r2SCAN+rVV10 predicts that P61 In2Se3(10-10) on Fm-3m Rb2PbCl6(110) has an ideal work of separation of 0.47 J/m^2, a minimum distance across the interface d_min of 2.44 Å and an interface dipole barrier of -0.23 eV.
r2SCAN+rVV10 with HSE06 band edges predicts that P6322 CaTa4O11(11-20) on F-43m SiGe(110) has a valence band step from the substrate to the film of -3.73 eV and a conduction band step from the substrate to the film of 0.21 eV.
r2SCAN+rVV10 predicts that a Na (100) [Im-3m]/AcOCl (001) [P4/nmm] stack has a minimum distance across the interface d_min of 2.80 Å and an interface dipole barrier of 0.29 eV.
r2SCAN+rVV10 with HSE06 band edges gives an AuIn2 (111) contact to monolayer SnSe2 (remark: this method failed a lab check: a barrier's change between two contacts, against spectra) a Schottky barrier height for electrons of 0.045 eV and a Schottky barrier height for holes of 1.39 eV.
DFT-r2SCAN predicts that a Mg2Cu contact to α-Ga2O3 (0001) has an interface energy per unit area of -5.23 J/m^2.
r2SCAN+rVV10 predicts that a HoRh (100) [Pm-3m]/C (100) [Fd-3m] stack has a minimum distance across the interface d_min of 2.27 Å.
HSE06 with spin–orbit coupling gives In0.625Al0.0625Ga0.3125P/AlAs on a (001) GaAs substrate a conduction band step from the first layer to the second layer of 0.045 eV, a valence band step from the second layer to the first layer of 0.089 eV, a theoretical band gap Eg of the first layer of 1.837 eV and a theoretical band gap Eg of the second layer of 1.971 eV.
r2SCAN with HSE06 band edges gives a TiZn3 contact to β-Ga2O3 (100) (remark: this method failed its lab check) a Schottky barrier height for electrons of 0.31 eV and a Schottky barrier height for holes of 3.88 eV.
r2SCAN with HSE06 band edges gives Sr on AlN(0001) (remark: this method failed its lab check) a Schottky barrier height for electrons of 1.84 eV and a Schottky barrier height for holes of 3.77 eV.
r2SCAN with HSE06 band edges gives crystalline W3HfN4 in contact with a-ZrO2, interfacial oxygen 7 nm⁻² (remark: a learned potential made the glass; doubtful) a Schottky barrier height for holes of 3.231 eV.
r2SCAN+rVV10 with HSE06 band edges gives a Ba2Bi2O5 (100) [P2_1/c]/SiSe2 (110) [Ibam] junction a valence band step from the substrate to the film of 0.80 eV and a conduction band step from the substrate to the film of 0.88 eV.
r2SCAN+rVV10 with HSE06 band edges gives Pnnm Zr2Se(010) on I4/mcm KN3(100) (remark: this method failed a lab check: a barrier's change between two metals on one substrate) a Schottky barrier height for electrons of 1.56 eV and a Schottky barrier height for holes of 3.96 eV.